Calculated properties

When Pb2Cd2S3Se [No. 160] (constrained to the Pb2Zn2S3Se lattice) is calculated with r2SCAN meta-GGA, the hole effective mass (harmonic mean over directions) is 0.430 m_0.
We ran GGA-PBEsol on LiZn2ScO4 [No. 121] and found that its hole effective mass (harmonic mean over directions) is 2.816 m_0, its shear modulus (VRH average) is 32.32 GPa, its Young's modulus (Voigt–Reuss–Hill average) is 88.15 GPa, its elastic tensor component C11 is 123.9 GPa and its elastic tensor component C12 is 98.51 GPa.
We ran GGA-PBEsol on BiGa2AlN4 [No. 40] (remark: doubtful: it relaxed to a cell whose proportions differ from the given one's by over 8%) and found that its hole effective mass (harmonic mean over directions) is 0.902 m_0 and its configurational energy (I-4 ordering taken as zero) is 0.795 meV per atom.
When Rb2PuCl6 [No. 164] is calculated with GGA-PBEsol (remark: doubtful), the hole effective mass (harmonic mean over directions) is 4.914 m_0.
When orthorhombic tridymite (SiO2) [C2221] (+1% uniaxial strain along [100]) is calculated with r2SCAN meta-GGA (remark: doubtful), the hole effective mass (harmonic mean over directions) is 2.297 m_0.
We ran GGA-PBEsol on MgIn2Se2Te2 [C2] (-1.2% biaxial strain in the (001) plane) and found that its hole effective mass (harmonic mean over directions) is 0.204 m_0, its strain energy per atom is 1.840 meV per atom and its mean biaxial stress (tension positive) is -0.781 GPa.
When Sc2S3 [No. 70] ((001) biaxial strain, ε = -1.2%) is calculated with r2SCAN+D3(BJ), the hole effective mass (harmonic mean over directions) is 0.484 m_0, the strain energy per atom is 2.641 meV per atom and the mean biaxial stress (tension positive) is -1.716 GPa.
We ran BEEF-vdW on BeK2SiTeSe3 [No. 1] and found that its hole effective mass (harmonic mean over directions) is 0.642 m_0.
When Be2BO3H [No. 167] ((0001) biaxial strain, ε = -1.5%) is calculated with r2SCAN meta-GGA, the hole effective mass (harmonic mean over directions) is 1.463 m_0, the strain energy per atom is 6.141 meV per atom and the mean biaxial stress (tension positive) is -6.618 GPa.
When Gd2Si2O7 [C2/m] is calculated with HSE06 hybrid DFT (remark: doubtful), the hole effective mass (harmonic mean over directions) is 2.295 m_0.
When Ca2TiO4 [No. 91] (under uniaxial strain of +1% in the [001] direction) is calculated with r2SCAN meta-GGA (remark: doubtful), the hole effective mass (harmonic mean over directions) is 2.113 m_0.
We ran r2SCAN meta-GGA on AgZnGaS3 [No. 8] ((001) biaxial strain, ε = -1%) and found that its hole effective mass (harmonic mean over directions) is 1.083 m_0, its strain energy per atom is 1.368 meV per atom and its mean biaxial stress (tension positive) is -0.993 GPa.
When MgBe3Te4 [No. 215] is calculated with GGA-PBEsol, the hole effective mass (harmonic mean over directions) is 0.334 m_0, the shear modulus (VRH average) is 26.41 GPa, the Young's modulus (Voigt–Reuss–Hill average) is 67.88 GPa, the elastic tensor component C11 is 78.82 GPa and the elastic tensor component C12 is 39.61 GPa.
We ran GGA-PBEsol on Rb2CaSe2O8 [R-3m] (remark: doubtful) and found that its hole effective mass (harmonic mean over directions) is 4.066 m_0.
We ran r2SCAN meta-GGA on Pb5CdSe3Te3 [No. 156] ((11-20) biaxial strain, ε = -3%) and found that its hole effective mass (harmonic mean over directions) is 0.219 m_0, its strain energy per atom is 13.78 meV per atom and its mean biaxial stress (tension positive) is -2.516 GPa.
When Rb3KZn2Pb2 [No. 6] ((001) biaxial strain, ε = -2.25%) is calculated with GGA-PBEsol (remark: doubtful: the gap is so narrow that the bands may be inverted), the hole effective mass (harmonic mean over directions) is 1.141 m_0.